DFT results

NbRuIr2 [P4/mmm] | GGA-PBEsol | bulk modulus 333 GPa
Pb₄GeSe₃Te₂ [R-3m, no. 166] | LDA (remark: doubtful: the gap is so narrow that the bands may be inverted) | electron effective mass 0.10 electron masses
ScInB₂O₆ [R-3, no. 148] | HSE06 | computed smallest direct gap 6.301 eV | hole mass (harmonic mean over directions) 1.495 m_e
Li₃BiSe₄ [I4/mmm, no. 139] | PET-MAD-S 1.6 (machine-learned potential) | elastic constant C11 92.81 GPa | elastic constant C12 19.94 GPa | elastic constant C13 21.20 GPa | elastic constant C33 62.69 GPa | elastic constant C44 9.22 GPa